Simulation summary

Q: What does r2SCAN give for In₈IrCe₂ in P4/mmm?
A: The average volume of cerium atoms by Bader partitioning is 22.4 Å3, the average volume of iridium atoms by Bader partitioning is 25.0 Å3 and the average volume of indium atoms by Bader partitioning is 25.0 Å3.

Q: What does r2SCAN give for Rh₄ZrSc₃ in R-3m?
A: The average volume of scandium atoms by Bader partitioning is 10.2 Å3, the average volume of zirconium atoms by Bader partitioning is 13.1 Å3 and the average volume of rhodium atoms by Bader partitioning is 22.9 Å3.